Computed values

DFT-PBEsol run on Cl_Si substitutional defect at the (101) twin boundary in MnP-type NiSi, solute coverage of one atom per 1.01 nm² (remark: not checked against measurements) finished: solute segregation energy to the energetically preferred site from a substitutional site in bulk NiSi (negative if bound) = -0.51 eV